Crystal  Space group  Case  Theory  Remark  Result
amorphous Al2O3 with 7.2 OH/nm²  -  reaction O-H* + InCp → O-In* + CpH (InCp = (cyclopentadienyl)indium), 1.11 nm² cell  rev-vdW-DF2//r2SCAN+rVV10  r2SCAN+rVV10 missed its lab check on barriers; one patch of a glass that a learned potential made; the slab has a lower form  transition-state energy (relative to the separated reactants) -0.04 eV
A-type La2O3  -  N incorporated on the O sublattice, on the 1a site with 6 La + 6 O neighbours at a mean 2.94 Å  r2SCAN with HSE06 band edges  such peaks were too low in GaN; this method missed its lab check on levels  emission peak if radiative (electron capture at charge 0) 2.19 eV
clean W(110)  -  reaction HfCl4 → HfCl3* + Cl* at a full inhibitor layer of 1,2,4-triazole (bound by triazole → C2H3N3*; 2.7 per nm²), 1.48 nm² cell, gas at 10 Pa  transition-state theory on optB88-vdW//r2SCAN+rVV10  not checked against measurements; with estimated vibrations  Arrhenius activation energy of the reaction from the adsorbed state (250 °C) 0.11 eV; log10 of the rate constant of the reaction from the adsorbed state in s⁻¹ (250 °C) 12.0; log10 of the reverse rate constant in s⁻¹ (250 °C) 8.8; log10 of the forward rate per site in s⁻¹, ignoring the reverse reaction (250 °C) 4.1
fluorinated monoclinic HfO2(-111), with 18.3 F per nm²  -  Si atom (bonded to N and 3 C) of intact adsorbed SiMe3(NMe2), coverage 0.76 per nm²  HSE06 ΔSCF on r2SCAN+rVV10 geometries  its lab check passed, but had no case like this; the surface is metastable, as it has a lower form; a bond of the surface opens  core-level Si 2p3/2 binding energy (from the vacuum level of the adsorbate-free surface, calibrated to one measured line) 108.19 eV
low quartz (SiO2)  -  Hf at an interstitial site, in the lowest form on its migration path  r²SCAN  depends on the cell's size; a rival form or path lies close; not checked against measurements  relaxation volume (charge +4, Fermi level at the valence band top) -20.7 Å³; relaxation volume (charge +4, Fermi level at the conduction band bottom) 39.0 Å³
gas-phase reaction Al(Me-amd)Cl2 → Al(CH3NC(CH3)NCH2)Cl2 + H  -  Me-amd: N,N'-dimethylacetamidinate  CCSD(T)//PBE0-D3(BJ)  not checked against measurements  reaction enthalpy at 298 K 374.6 kJ/mol
the aqueous conversion of [Sn(HO2)2(OH)2(H2O)2] (octahedral, singlet, ligand bound by 2 O, protonated at O ×2) to [Sn(HO2)2(OH)2(H2O)] (trigonal bipyramidal, singlet, ligand bound by 2 O, protonated at O ×2)  -  balanced by liquid water; ligand, in any protonation state: peroxide  ωB97M-V/SMD//B3LYP-D4 with no outer waters  not checked against measurements  standard Gibbs energy change at 25 °C 17.7 kJ/mol
amorphous In-Ga-Zn oxide (In:Ga:Zn = 1:1:2)  -  18 In atoms, defect-free, quenched sample 2  r²SCAN  such values missed their lab check, which had only other elements; a learned potential made the glass  mean size of the quadrupole coupling C_Q of ¹¹⁵In (over all) 220 MHz; mean size of the quadrupole coupling C_Q of ¹¹⁵In (over the 11 bonded to 5 O) 212 MHz; mean size of the quadrupole coupling C_Q of ¹¹⁵In (over the 7 bonded to 6 O) 233 MHz
the gas-phase oxidative addition MoCp(CO)(NO) + NH3 → MoH(NH2)Cp(CO)(NO)  -  -  r2SCAN-D4//ωB97X-D3(BJ) (ωB97X-V for some structures)  the same calculation in ωB97M-V missed its lab check on transition metals' reaction enthalpies  reaction enthalpy at 298 K -62.2 kJ/mol
4H-SiC  P63mc  Se migration by the vacancy mechanism, path: the lowest for long-range travel within one plane, on Si's site, paired with a vacancy of Si, charge -2  r²SCAN  a rival form or path lies close; not checked against measurements  migration barrier at a hydrostatic volume change of -1.5% 5.215 eV; migration barrier at a hydrostatic volume change of +1.5% 5.086 eV; migration barrier at -2% biaxial strain in the (001) plane 5.344 eV; migration barrier at +2% biaxial strain in the (001) plane 4.976 eV; migration barrier at -1% strain under uniaxial stress along [100] in the most favourable orientation 5.128 eV; migration barrier at +1% strain under uniaxial stress along [100] in the most favourable orientation 5.123 eV
Si3H8 adsorbed on Ru/Si-terminated CsCl-type RuSi(110) precovered with 1.2 dmbd per nm²  -  1.7 nm² cell, dmbd: 2,3-dimethylbutadiene  optB88-vdW//rev-vdW-DF2  the same calculation in rev-vdW-DF2 missed its lab check on clean surfaces; an adsorbate has partly split; it may split as it lands; the clean surface's cell may differ in width  change in adsorption energy from the clean surface (positive if weaker) 0.19 eV
non-crystalline Si3N4 with 4.3 surface NH2 and 4.3 surface NH per square nanometer  -  tricarbonyl(trimethylenemethane)ruthenium adsorbed on a full inhibitor layer of HCOOH (bound by HCOOH + NH2* → CHO2* + NH3; 4.3 per nm²), 1.16 nm² cell  transition-state theory on r2SCAN+rVV10  not checked against measurements; one patch of a glass that a learned potential made; the slab has a lower form; with estimated vibrations  Arrhenius activation energy of molecular desorption (250 °C) 0.51 eV; log10 of the prefactor of molecular desorption in s⁻¹ (250 °C) 17.6; log10 of the rate constant of molecular desorption in s⁻¹ (150 °C) 11.4; log10 of the rate constant of molecular desorption in s⁻¹ (250 °C) 12.6
Rh_2 cluster supported on a MoSe2 monolayer  -  unreacted with the surface  r2SCAN+rVV10  this method missed its lab check; rests on an intact structure that is metastable against reacting with the surface  energy of the heaped or upright form less the flat-lying form 1.33 eV
SiO2 on (001) silicon (model 2)  -  Si dangling bond (backed by three Si, a model of the Pb1 centre) near the interface, 1.1 Å into the Si from interface 2, total charge 0, reaction: Si-H → H in one of that atom's back bonds  HISS  one path at one site in one model; the bonds that change differ from those named; an end point may not be fully relaxed; the same calculation in HSE06 missed its lab check  reaction energy (final less initial state) 1.54 eV
the aqueous cleavage of the Si-Si bond of SiH(OH)2-SiH3 (a cluster model of silicon) by OH⁻  -  3 further explicit waters, etchant at 1 mol/L, associative path  ωB97M-V/C-PCM//B3LYP-D4  this method missed its lab check  Gibbs energy of the reactant complex relative to the separated reactants (25 °C) -13.0 kJ/mol; Gibbs energy of the first transition state relative to the separated reactants (Si-O forms and H transfer, 25 °C) 26.2 kJ/mol; Gibbs energy of the first intermediate relative to the separated reactants (adduct, 25 °C) 0.2 kJ/mol; Gibbs energy of the second transition state relative to the separated reactants (Si-Si breaks, 25 °C) 4.5 kJ/mol; Gibbs energy of the second intermediate relative to the separated reactants (with the bond broken and a new group on the center, 25 °C) -36.1 kJ/mol; Gibbs energy of the third transition state relative to the separated reactants (H transfer, 25 °C) -28.6 kJ/mol
C-type Dy2O3  -  P incorporated on the Dy sublattice, on the 8a site with 6 O neighbours at a mean 2.28 Å  r²SCAN  -  distance from the P atom to its nearest neighbour, O (charge +2) 1.54 Å; displacement of the P atom from the lattice site (charge +2) 0.70 Å; distance from the P atom to its nearest neighbour, O (charge 0) 1.68 Å; displacement of the P atom from the lattice site (charge 0) 0.56 Å